First-principles data

Task: estimate the DFT-r2SCAN result for orthorhombic Fe3Co [Cmme].
Answer: unscreened plasma energy of free electrons 6.29 eV, least unscreened plasma energy over polarisations 5.92 eV, lowest plasmon 7.04 eV, plasmonic quality −ε1/ε2 at 633 nm 0.15, sunlight absorbed by an opaque piece 36 % and daylight through a 10 nm film 25 %

Q: What does DFT-r2SCAN give for hexagonal ScFe4B [P6/mmm]?
A: The unscreened plasma energy of free electrons is 3.62 eV, the least unscreened plasma energy over polarisations is 2.82 eV, the lowest plasmon is 16.33 eV, the plasmonic quality −ε1/ε2 at 633 nm is 0.09, the sunlight absorbed by an opaque piece is 40 % and the daylight through a 10 nm film is 22 %.

Q: What does DFT-r2SCAN give for rhombohedral Ti2AgN [R-3m]?
A: The unscreened plasma energy of free electrons is 2.66 eV, the least unscreened plasma energy over polarisations is 2.02 eV, the lowest plasmon is 13.24 eV, the sunlight absorbed by an opaque piece is 43 %, the daylight through a 10 nm film is 28 % and the width of hyperbolic range is 0.00 eV.

Q: What does r2SCAN+U give for orthorhombic TiNbO4 [Cmmm]?
A: The unscreened plasma energy of free electrons is 2.53 eV, the least unscreened plasma energy over polarisations is 2.11 eV, the lowest plasmon is 1.57 eV, the width of clear window above plasmon is 2.22 eV, the sunlight absorbed by an opaque piece is 76 % and the daylight through a 10 nm film is 91 %.

Task: estimate the DFT-r2SCAN result for tetragonal Ca3Ni2In5 [P4/mbm].
Answer: unscreened plasma energy of free electrons 3.75 eV, least unscreened plasma energy over polarisations 3.24 eV, lowest plasmon 12.02 eV, plasmonic quality −ε1/ε2 at 633 nm 0.34, sunlight absorbed by an opaque piece 37 % and daylight through a 10 nm film 26 %

Task: estimate the DFT-r2SCAN result for hexagonal Hf3Ti2Sb3 [P6_3/mcm].
Answer: unscreened plasma energy of free electrons 2.36 eV, least unscreened plasma energy over polarisations 2.21 eV, lowest plasmon 18.00 eV, sunlight absorbed by an opaque piece 47 %, daylight through a 10 nm film 25 % and width of hyperbolic range 0.00 eV

Task: estimate the DFT-r2SCAN result for tetragonal SrLaAu2 [P4/mmm].
Answer: unscreened plasma energy of free electrons 4.83 eV, least unscreened plasma energy over polarisations 4.46 eV, lowest plasmon 2.80 eV, width of clear window above plasmon 0.00 eV, plasmonic quality −ε1/ε2 at 633 nm 0.70 and sunlight absorbed by an opaque piece 38 %

Task: estimate the DFT-r2SCAN result for orthorhombic Y5In2Si [Pbam].
Answer: unscreened plasma energy of free electrons 1.82 eV, least unscreened plasma energy over polarisations 1.51 eV, lowest plasmon 13.07 eV, plasmonic quality −ε1/ε2 at 633 nm 0.14, sunlight absorbed by an opaque piece 47 % and daylight through a 10 nm film 35 %

Q: What does DFT-r2SCAN give for tetragonal VW5Al2 [P-4m2]?
A: The unscreened plasma energy of free electrons is 3.51 eV, the least unscreened plasma energy over polarisations is 3.45 eV, the lowest plasmon is 22.29 eV, the sunlight absorbed by an opaque piece is 41 %, the daylight through a 10 nm film is 15 % and the width of hyperbolic range is 0.00 eV.

Q: What does DFT-r2SCAN give for Cu5Au2Zn5 [C2/m]?
A: The unscreened plasma energy of free electrons is 8.14 eV, the least unscreened plasma energy over polarisations is 7.86 eV, the lowest plasmon is 10.76 eV, the plasmonic quality −ε1/ε2 at 633 nm is 2.9, the sunlight absorbed by an opaque piece is 19 % and the daylight through a 10 nm film is 43 %.

Task: estimate the DFT-r2SCAN result for CuZn2Ga [P4/mmm].
Answer: unscreened plasma energy of free electrons 8.98 eV, least unscreened plasma energy over polarisations 6.92 eV, lowest plasmon 13.02 eV, plasmonic quality −ε1/ε2 at 633 nm 0.71, sunlight absorbed by an opaque piece 21 % and daylight through a 10 nm film 17 %

Q: What does DFT-r2SCAN give for tetragonal Ca2Rh5InGa2 [P4/mbm]?
A: The unscreened plasma energy of free electrons is 3.11 eV, the least unscreened plasma energy over polarisations is 2.91 eV, the lowest plasmon is 12.28 eV, the plasmonic quality −ε1/ε2 at 633 nm is 0.16, the sunlight absorbed by an opaque piece is 44 % and the daylight through a 10 nm film is 32 %.